[evGW0@r2SCAN] orthorhombic Mg1 S1 Te3 Zn3 (space group Amm2), +1% [100] uniaxial strain: calculated smallest direct gap = 1.816 eV
[PBEsol] Li2AgAuAs4 (space group P1) (remark: doubtful: the gap is so narrow that the bands may be crossed or inverted): calculated smallest direct gap = 0.219 eV
[r2SCAN0] orthorhombic CH3Cl3Sn (space group Pnma): calculated smallest direct gap = 6.370 eV
[r2SCAN] ZnHg4S4Se (space group P1) (remark: doubtful: the gap is so narrow that the bands may be crossed or inverted): calculated smallest direct gap = 0.120 eV
[GW (G₀W₀@r2SCAN)] monoclinic Cd2 Hg2 S2 Se3 Zn1 (space group Cm), ε_biax = -1% in the (100) plane: calculated smallest direct gap = 0.857 eV
[GAM] SrHfPb2O6 (space group F-43m), on the lattice of CaHfPb2O6: calculated smallest direct gap = 2.343 eV
[evGW0@r2SCAN] cubic Ba3 O5 Pb1 (space group P-43m): calculated smallest direct gap = 1.909 eV
[QSGW] tetragonal Al5 As4 Bi1 (space group I-4): calculated smallest direct gap = 2.379 eV
[GW (G₀W₀@PBE)] SnGe3Se3Te (space group Pm): calculated smallest direct gap = 0.979 eV
[HSE06] scheelite-type rubidium perrhenate, ε_biax = +1% in the (100) plane: calculated smallest direct gap = 5.819 eV
[rev-vdW-DF2] triclinic Hf1 Pt1 S4 (space group P1), at a pressure of 3 GPa: calculated smallest direct gap = 0.570 eV
[HSE06] BaSrCa2Bi2O (space group I4mm), on the lattice of BaSrCa2Sb2O: calculated smallest direct gap = 1.126 eV, hole mass (harmonic mean over directions) = 0.220 m_e
[r2SCANh] trigonal As1 O6 Sb1 Sr1 (space group P-31m): calculated smallest direct gap = 4.441 eV
[B1WC] ZrSnTe4 (space group Cmc21), +1.5% uniaxial strain along [010]: calculated smallest direct gap = 0.994 eV
[PBEsol] tetragonal stannous fluoride (SnF2) (space group P4/nmm): calculated smallest direct gap = 2.835 eV
[SCAN0] tetragonal As2 Ba2 Ca2 O1 (space group I4/mmm): calculated smallest direct gap = 1.996 eV